Calculated properties

When substitutional copper on the magnesium site (Cu_Mg) (site 1 of 3) in K₂Mg₃SiP₄ (space group C2) (1 out of 9) is calculated with r²SCAN, the substitution energy is 1.85 eV. When substitutional tin on the indium site (Sn_In) (next to 1 As and 5 Sb) in In₇As₃Sb₄ (space group C2/m) (1 out of 21) is calculated with PET-OMAD-S (machine-learned potential), the substitution energy is -0.06 eV. We ran HSE06 on C substituting for Se in Cu2ZnSnSe4 (space group I-42m) (1 in 16) (remark: doubtful: it includes the strain energy of another functional's geometry) and found that its substitution energy is 5.26 eV. When W substituting for Zr (site 1 of 2) in ZrCo3B2 (space group R-3m) (1 in 6) is calculated with HSE06, the substitution energy is 1.52 eV. When Sb substituting for Te (next to 2 Cd and 2 Mg) in MgCd2STe2 (space group Cm) (1 in 12) is calculated with SevenNet-0+D3(BJ) (machine-learned potential), the substitution energy is 1.15 eV. When substitutional silver on the mercury site (Ag_Hg) in HgZn₂S₂Se (space group P3m1) (1 out of 4) is calculated with HSE06 (remark: doubtful: it includes the strain energy of another functional's geometry), the substitution energy is 1.07 eV. We ran PBEsol on substitutional indium on the mercury site (In_Hg) in HgSbTeI (space group Cm) (1 out of 6) (remark: doubtful) and found that its substitution energy is 0.41 eV. When substitutional palladium on the zinc site (Pd_Zn) in ZnV₂O₆ (space group C2) (1 out of 4) is calculated with AM05 (remark: doubtful: it includes the strain energy of another functional's geometry), the substitution energy is 2.31 eV. When substitutional iridium on the silicon site (Ir_Si) (site 1 of 3) in beta′-Mg₉Si₅ (1 out of 10) is calculated with r2SCAN+D3(BJ), the substitution energy is 0.30 eV. We ran SevenNet-0 (machine-learned potential) on substitutional chromium on the magnesium site (Cr_Mg) (4-fold site) in low-pressure Mg₃BN₃ (1 out of 18) and found that its substitution energy is 1.20 eV. We ran PBEsol on substitutional hafnium on the tantalum site (Hf_Ta) in TaMnPt₂ (space group P4/mmm) (1 out of 8) and found that its substitution energy is -0.92 eV. We ran PET-OMat-S (machine-learned potential) on substitutional sulfur on the chlorine site (S_Cl) in Rb₂ZrClBr₅ (space group I4mm) (1 out of 4) (remark: doubtful: the cell's symmetry or starting geometry may have kept it from a lower structure) and found that its substitution energy is 2.56 eV.